DFT results

InAlP2 (P-4m2) by r²SCAN -> density 3.68 g/cm³, decomposition energy (negative if stable) 14 meV per atom, cohesion energy 3.74 eV atom⁻¹
HgP2 (P63/mmc) by r²SCAN+rVV10 -> density 6.46 g/cm³, decomposition energy (negative if stable) 38 meV per atom, cohesion energy 2.57 eV atom⁻¹
La3CuSnSe7 (P63) by r²SCAN+rVV10 -> density 6.09 g/cm³, decomposition energy (negative if stable) -26 meV per atom, cohesion energy 4.92 eV atom⁻¹ [expt.: density 6.1208 g/cm³ (hexagonal, calculated from X-ray cell)]
Ir2ZrIn (R-3m) by r²SCAN -> density 14.03 g/cm³, cohesion energy 6.17 eV atom⁻¹, total density of states (TDOS) at E_F 0.414 per eV per atom
K2In2SnO6 (C2/m) by r²SCAN -> density 5.09 g/cm³, cohesion energy 4.28 eV atom⁻¹
La11Ni4Zn9 (Cmmm) by r²SCAN+rVV10 -> density 6.92 g/cm³, decomposition energy (negative if stable) -5 meV per atom, cohesion energy 3.71 eV atom⁻¹, total density of states (TDOS) at E_F 0.73 per eV per atom
alpha-zirconium disulfate by r²SCAN+rVV10 -> density 3.69 g/cm³, decomposition energy (negative if stable) -129 meV per atom, cohesion energy 5.27 eV atom⁻¹ [expt.: density 3.71 g/cm³ (α, single crystal, direct density measurement)]
Mg4Al6O13 (I-43m) by r²SCAN+rVV10 -> density 2.73 g/cm³, decomposition energy (negative if stable) 141 meV per atom, cohesion energy 6.04 eV atom⁻¹